DFT results

* amorphous InGaZnO4 generated with a cooling rate of 270 K/ps, O atom (bonded to 1 In and 3 Zn; 3.07 Å from the defect) at an O vacancy holding two H (charge +2; as one H on metal and a hydroxyl; the missing O was bonded to 2 In and 1 Ga; nearest metals Ga at 1.8 Å, In at 2.4 Å, Zn at 2.9 Å, In at 3.0 Å and In at 3.7 Å): HSE06 on r2SCAN geometries (remark: such values missed their lab check; a learned potential made the glass) quadrupole coupling C_Q of ¹⁷O 3.03 MHz